First-principles data

## monoclinic Ti2RuSi2 (titanium ruthenium silicide) (space group C2/m)
TM results
DOS near EF (about ±0.4 eV): 0.697 states/eV per atom

## VZr2Se5S (space group Cm)
HSE12s results
remark: doubtful: the run may have ended in a false, metastable or unconverged electronic or spin state
DOS near EF (about ±0.4 eV): 0.308 states/eV per atom
spin polarization around the Fermi energy: 31.50 %
largest on-site spin moment: 1.835 Bohr magnetons

## tetragonal Fe6AlGaSi4 (iron aluminum gallium silicide) (space group I4/mmm)
r2SCAN results
DOS near EF (about ±0.4 eV): 0.579 states/eV per atom
ω_max(Γ) of the simulation cell: 453.6 cm^-1
ΔH_mix relative to Fe3AlSi2 (P4/mmm) and Fe3GaSi2 (P4/mmm): -0.896 meV atom⁻¹

## tetragonal Ba10CaLa intermetallic (space group I4/mmm), biaxial ε∥ = -1%, (100) plane
r2SCAN results
DOS near EF (about ±0.4 eV): 1.433 states/eV per atom
strain energy per atom: 0.815 meV atom⁻¹
⟨σ∥⟩ (tension positive): -0.229 GPa